Task: estimate the HSE06 result for Pt2Ge6Ir2S7 (Cmc21).
Answer: theoretical band gap 1.86 eV

Q: What does HSE06 give for scandium(III) telluride (R-3c, rhombohedral)?
A: The theoretical band gap is 1.05 eV.

Task: estimate the G0W0 with spin-orbit coupling result for BeHI (P2_1/c, monoclinic).
Answer: theoretical band gap 6.33 eV

Task: estimate the HSE06 result for Sr4Bi2O (I4mm, tetragonal).
Answer: theoretical band gap 1.43 eV

Q: What does r²SCAN give for TaBe2 (Fd-3m)?
A: The theoretical band gap is 0.00 eV.

Q: What does HSE06 give for NaCaAs (P4/nmm, tetragonal)?
A: The theoretical band gap is 1.71 eV.

Task: estimate the G0W0 with spin-orbit coupling result for Tl3SbO4 (P63).
Answer: theoretical band gap 3.92 eV

Task: estimate the HSE06 with spin-orbit coupling result for NaThMnH6 (F-43m, cubic).
Answer: theoretical band gap 3.22 eV

Q: What does G0W0 with spin-orbit coupling give for potassium aurate (Cmcm, orthorhombic)?
A: The theoretical band gap is 4.03 eV.

Task: estimate the r2SCAN+rVV10 result for KNbO2F2 (Cmc2_1, orthorhombic).
Answer: theoretical band gap 3.88 eV

Task: estimate the HSE06 result for BaTa2S4 (P222_1, orthorhombic).
Answer: theoretical band gap 0.92 eV

Task: estimate the PBEsol result for NaTe2O6 (C2/m, monoclinic).
Answer: theoretical band gap 0.60 eV